Ga3Zr10Sb3 in No. 189, (10-12) slab by DFT-r2SCAN → surface energy 1.59 J/m²